| Formula | Space group | Case | Functional | Remark | Result |
|---|---|---|---|---|---|
| clean Ru(0001) surface | - | N atom (bonded to 3 C, and to Ru of the surface; one of 2 alike) of intact adsorbed 1,3-dimethylimidazol-2-ylidene, 0.99 nm⁻² coverage | r²SCAN on r²SCAN+rVV10 geometries | - | Q_Bader of N (ground state) -1.18 e; Bader charge on core-ionised N, counting the hole's positive charge -1.17 e; gain in QTAIM electron population of the adsorbate due to the core hole (exaggerates the charge transfer) 0.81 |
| the gas-phase dissociative ionization e⁻ + TaF4(NCO) → TaF3(NCO) + F⁺ + 2 e⁻ | - | - | ωB97M-V//ωB97X-D3(BJ) | not checked against measurements | thermochemical threshold at 0 K 23.34 eV |
| β-Ga2O3 | C2/m | oxygen–aluminum defect pair (O_i–Al_Ga), charge +1, spin 1/2, on the Ga site with 6 O at a mean 2.00 Å, about C1 symmetry, nucleus: Al with 6 O at 1.84 to 1.98 Å, part of the defect, 1.91 Å from the atom with the most spin | DD-PBE0 on HSE06 geometries | - | e²qQ/h of ²⁷Al -2.31 MHz; atomic spin population (Voronoi partitioning) 0.000 electrons |
| MeSH adsorbed on bare anatase TiO2(101) | - | undissociated, 0.86 molecules/nm² | r²SCAN+rVV10 | not checked against measurements | adsorption energy (negative if bound) -0.96 eV |
| zinc-blende GaAs | F-43m | vacancy of Ga, charge -2, spin 1/2, about C3v symmetry, nucleus: As with 4 Ga at 2.45 to 2.48 Å, 4.03 Å from the atom with the most spin, mean of 3 alike | DD-PBE0 on HSE06 geometries | sensitive to the k-mesh; the isotropic part lacks core polarization | A_iso(⁷⁵As) 21.3 MHz; axial hyperfine interaction parameter b for ⁷⁵As (where A∥ = a + 2b) 16.8 MHz |
| Al2Cu | I4/mcm | free-standing (110) nanofilm (thickness 3.96 nm), 37-atomic-layer slab with two Al-terminated surfaces, each cleaved 1.35 Å above the underlying Al layer | RPBE on rescaled r²SCAN geometries | this method missed its lab check on elements' work functions | Φ 4.33 eV |
| bixbyite In2O3 | Ia-3 | scandium on the indium site (Sc_In), charge +1, spin 1/2, on the In site with 6 O at a mean 2.19 Å, about C1 symmetry, nucleus: In with 6 O at 2.13 to 2.30 Å, 4.87 Å from the atom with the most spin | r²SCAN on HSE06 geometries | the isotropic part lacks core polarization | A_iso(¹¹⁵In) -80.3 MHz; b(¹¹⁵In) (A∥ = a + 2b) 1.65 MHz |
| a-SiCN:H with 39 at.% H (modeled as Si36N22C28H54) | - | reaction Si-N + HBr → Si-Br + H-N of one molecule with one Si-N bond, at one 1.79 Å bond picked for a low product, with the attacked Si bonded to 4 N, and the leaving N to 3 Si at angles of 112° and 127° to the bond, before the molecule comes | r²SCAN+rVV10 | the glass is a bond-switching model | net atomic charge on the attacked Si (Bader) 3.08 e; Bader charge on the leaving N atom -2.32 e |
| gaseous AlCl2 | - | name: aluminium dichloride | CCSD(T)//ωB97X-D3(BJ) | not checked against measurements | vertical IP 8.79 eV; VEA 1.87 eV; adiabatic electron affinity (EA_a) 2.35 eV; anion vertical detachment energy 2.88 eV |
| CF2 on pristine rutile-type SnO2(110) | - | undissociated, 0.78 molecules/nm² | r²SCAN+rVV10 | electrons probably enter the slab's conduction band, so it's sensitive to the cell and method; a lower structure may have been missed; a bond of the surface opens | shortest adsorbate–surface C–O distance 1.32 Å; largest-magnitude change in C-F bond length on adsorption (signed) 0.050 Å |
| gas-phase dissociative ionization e⁻ + GaMe2(OMe) → GaMe2⁺ + OCH3 + 2 e⁻ | - | - | B2GP-PLYP-D3(BJ)//ωB97X-D3(BJ) | not checked against measurements | thermochemical threshold at 0 K 10.00 eV |
| wurtzite-type GaN with boron substituted on 8.33% of the cation sites | - | (0001)-oriented film at -3% epitaxial strain, biaxial, one Ga44B4N48 special quasirandom structure, uniform switching through the hexagonal layered (h-BN-type) phase | r2SCAN | the same calculation in r2SCAN+rVV10 missed its lab check; real films switch at far lower fields | intrinsic switching field from the maximum slope of the energy path, forward 54.1 MV/cm; ideal coercive field from the steepest point of the switching energy profile, backward 53.9 MV/cm |
| zinc-blende BP | F-43m | As on P's site, neutral, 1e20 defects/cm³ | HSE06 (partly with r²SCAN force constants) + T-matrix and Boltzmann transport | the same calculation in r2SCAN missed its lab check | κL reduction at 300 K 59 %; increase in thermal resistivity at 300 K 2.7 m K/kW |
| amorphous In-Ga-Zn oxide (In:Ga:Zn = 1:3:6) | - | O atom (bonded to 1 In, 1 Ga and 1 Zn; 2.53 Å from the defect) at interstitial H (charge -1; as H on metal; nearest metals Ga at 1.6 Å, In at 2.4 Å, Zn at 2.9 Å, Ga at 2.9 Å and Ga at 3.0 Å) | HSE06 on r²SCAN geometries | such values missed their lab check; a learned potential made the glass; usually not the lowest form at this charge; the sign means little, as η is near 1 | ¹⁷O quadrupole coupling C_Q (eQV_zz/h) 3.54 MHz |
| amorphous sp²-bonded BN | - | one HF molecule | transition-state theory on r²SCAN+rVV10 | not checked against measurements; the glass is a bond-switching model; for the intact gas, which may also react with the glass; may be too low, as a cell with no path isn't counted; uncertain by an order of magnitude or more; a real film may be far more permeable; in some cells the gas reacts beyond the saddle | log10 permeability in mol/(m s Pa) at 200 °C (dilute-gas limit, median of 2 cells) -27.7; log10 permeability in mol/(m s Pa) at 400 °C (dilute-gas limit, median of 2 cells) -23.9 |
| Mo substituting for Al at the Σ5 (310)[001] symmetric tilt grain boundary in RhAl with the CsCl structure | - | one segregated atom for every 0.84 nm² of boundary | PBEsol | not checked against measurements | free-surface minus interface segregation energy per solute atom (Rice-Wang, negative = embrittling), with the most stable site on either fracture surface 0.35 eV |
| Si substituting for Al at the RuAl(110)/Ti-terminated TiN(111) coincidence interface | - | solute replacing the most compressed Al atom, one per 1.64 nm², 13:21 surface-cell coincidence, 11.3° rotation, strain on TiN 1.7% and -1.2% | r2SCAN | not checked against measurements; an idealized interface, with no sites tried inside the TiN | E_seg relative to a substitutional site in bulk RuAl (negative if bound) 0.23 eV |
| an O vacancy in amorphous In-Zn oxide (In:Zn = 1:1) | - | - | HSE06 (relaxed in HSE06) | a learned potential made the glass; not checked against measurements; the RPA puts such levels lower in energy; leaves out sites that trap nothing; some of its traps are shallow in r2SCAN, and may ionise in a larger cell | std. dev. of the charge-state transition level ε(+2/0) over sites 0.36 eV; std. dev. of ε(+2/0) across sites, each charge state taken after any hop to lower energy 0.31 eV; σ of the (+2/0) transition level over sites, same site for both charge states 0.27 eV |
| trisilylamine adsorbed on a free monolayer of MoS2, with one top S in 16 missing | - | undissociated, 0.72 molecules/nm² | HSE06-D3//r²SCAN+rVV10 | not checked against measurements | adsorption energy (negative if bound) -0.84 eV |
| gas-phase reaction SnCl3I → SnCl3 + I | - | - | ωB97M-V//PBE0-D3(BJ) | - | bond dissociation enthalpy, ΔH_298 225.4 kJ mol⁻¹; reaction Gibbs free energy at 298 K and 1 bar 185 kJ mol⁻¹; reaction Gibbs free energy at 500 K and 1 bar 156 kJ mol⁻¹; reaction Gibbs free energy at 700 K and 1 bar 127 kJ mol⁻¹ |
| HfO2 | Pca21 | interstitial As, with the pure elements as reservoirs | HSE06 | a lower state may be missing; not converged with the cell's size; not checked against measurements | defect formation energy E^f for a mid-gap Fermi level 6.91 eV; most stable charge state with the Fermi level at midgap 3 e; formation energy at the VBM for charge state +3 -2.20 eV |
| reaction chain-C6* → 2 CCC* on Al/Co-terminated CoAl(110) | - | chain-C6: a chain of bare carbon atoms | rev-vdW-DF2 | - | length of the breaking C-C bond at the TS 2.06 Å; magnitude of the imaginary frequency at the transition state in the rigid-slab approximation 388 cm⁻¹; net atomic Bader charges summed over the adsorbate in the transition state -3.25 e; zero-point vibrational energy correction to the forward reaction barrier -0.06 eV |
| a-In-Ga-O (cation ratio In:Ga = 1:2) | - | Ga atom (neighbours O at 1.87, 1.89 and 1.90 Å; H at 1.55 Å; nearest metal In at 3.02 Å; 1.55 Å from the defect) at interstitial H (charge -1; as H on metal; nearest metals Ga at 1.5 Å, In at 3.0 Å, In at 3.0 Å, Ga at 3.1 Å and Ga at 3.2 Å) | HSE06 ΔSCF on r²SCAN geometries | not checked against measurements; a learned potential made the glass; usually not the lowest form at this charge; without the cell's charged background, about 0.2 eV higher per unit of positive charge | XPS chemical shift ΔEb of the Ga 2p level relative to its mean in the defect-free film -0.03 eV |
| gaseous GeHFCl2 | - | name: dichlorofluorogermane | ωB97M-V without VV10//ωB97X-D3(BJ) | not checked against measurements | average static electronic dipole polarizability 8.47 Å³ |